As1 Ba1 Rb1 [P63/mmc] by PET-OMat-S (machine-learned potential) -> shear modulus (Hill average) 13.65 GPa, Young's modulus (Hill average) 34.31 GPa, elastic constant C11 41.89 GPa, elastic constant C12 23.20 GPa, elastic constant C13 13.05 GPa, elastic constant C33 33.64 GPa
Ga2 O1 Ti6 [P-3m1] by HISS (remark: doubtful: the cell is unstable against strain in DFT) -> shear modulus (Hill average) 88.97 GPa, Young's modulus (Hill average) 224.5 GPa, elastic constant C11 275.2 GPa, elastic constant C12 124.4 GPa, elastic constant C13 77.70 GPa, elastic constant C33 302.9 GPa
Zr3Si4C7 [R3m] by SevenNet-0 (machine-learned potential) -> shear modulus (Hill average) 59.02 GPa, Young's modulus (Hill average) 160.2 GPa, elastic constant C11 299.5 GPa, elastic constant C12 134.7 GPa, elastic constant C13 118.8 GPa, elastic constant C33 343.8 GPa
K1 Li2 O4 V1 [I-42m] by SevenNet-l3i5 (machine-learned potential) -> shear modulus (Hill average) 26.69 GPa, Young's modulus (Hill average) 68.14 GPa, elastic constant C11 99.58 GPa, elastic constant C12 41.73 GPa, elastic constant C13 32.83 GPa, elastic constant C33 60.56 GPa